{"compound": "Mn2GeSe4", "space_group": "I-42m", "method": "DFT (r2SCAN)", "remark": "doubtful: it relaxed to a cell whose proportions differ from the given one's by over 8%", "shear modulus (Hill average) [GPa]": 13.40, "Young's modulus (Hill average) [GPa]": 35.18, "largest spin moment on one atom [μB]": 4.350, "Poisson's ratio (Hill average)": 0.313, "longitudinal speed of sound in a polycrystal [km/s]": 3.312}